Computed values

CCSD(T)//ωB97X-D3(BJ) run on gas-phase electron-impact dissociative ionization e + Si(OH)3 → Si(OH)2⁺ + OH + 2e (remark: not checked against measurements) finished: Eth (thermochemical, 0 K) = 12.53 eV
DLPNO-CCSD(T)/CBS//B3LYP-D4 plus ωB97M-V/SMD solvation with no outer waters and a literature proton hydration energy run on deprotonation of aqueous C8H5O4⁻ to give C8H4O4²⁻ and H⁺, ligand, in any protonation state: phthalate (remark: the same calculation in ωB97M-V/SMD missed its lab check; the method's mean absolute error on like measurements is 3.2 log units) finished: pK_a at 25 °C = 7.5
HSE06+D3(BJ)//r2SCAN+rVV10 run on Mo_4 on the α-cristobalite SiO2(101) surface, surface Cl concentration 4.9 nm⁻², unreacted with the surface (remark: the same calculation in r2SCAN+rVV10 missed its lab check; a much lower form may have been missed; rests on an intact structure that is metastable against reacting with the surface; the flat form may be barely stable, or a saddle) finished: energy of the heaped or upright form less the flat-lying form = -1.30 eV
r2SCAN+rVV10 run on TiN(111), with a full layer of O in the places of the next N, and H on one O in three, carrying the product of O-H* + RuCp2 → O-Ru(C5H5)* + CpH, reaction Ru(C5H5)* + H2 → RuH* + CpH, 0.93 nm² cell (remark: not checked against measurements; a higher saddle may lie on the way; an unconfirmed saddle; its electronic state is in doubt; the saddle covers only an earlier part of the step) finished: activation energy Ea referenced to the adsorbed state = 1.99 eV, TS energy relative to separated reactants = 1.88 eV
DFT (r2SCAN) run on C in Fd-3m, in tension along [221], other stresses relaxed (remark: this method missed its lab check) finished: ideal tensile strength (first maximum of the true stress) = 91.0 GPa, ideal strength to Young's modulus ratio = 0.075
r2SCAN-D4//ωB97X-D3(BJ) run on gas-phase dissociative ionization e⁻ + MoCl4(PMe3)2 → MoCl3(PMe3)2⁺ + Cl + 2 e⁻ (remark: not checked against measurements) finished: Eth (thermochemical, 0 K) = 9.18 eV
r2SCAN+rVV10 run on SiMe3(OMe) adsorbed on amorphous Si2N2O with 1.7 NH2, 3.4 OH and 3.4 NH per nm², coverage 0.85 × 10¹⁴ cm⁻², molecular state (remark: not checked against measurements; one small patch, and a learned potential made the glass; the surface is metastable, as it has a lower form) finished: ΔE_ads (negative means binding) = -0.79 eV
CCSD(T)//ωB97X-D3(BJ) run on gas-phase dissociative electron attachment e⁻ + BF3(OMe2) → BF2(OMe2) + F⁻ (remark: not checked against measurements) finished: Eth (thermochemical, 0 K) = 4.11 eV